Task: estimate the rev-vdW-DF2 result for CH₂CH₂OH adsorbed on Rh(111) already carrying 3.0 PF₃ adsorbates per square nanometre (supercell area of 1.01 nm²).
Answer: minimum adsorbate–surface C–Rh distance 2.10 Å, minimum adsorbate–surface O–Rh distance 2.22 Å, max. C-H bond length (adsorbate) 1.11 Å, internal C-C bond length of the adsorbate 1.51 Å, C–O bond length in the adsorbate 1.46 Å and O–H bond length in the adsorbate 0.98 Å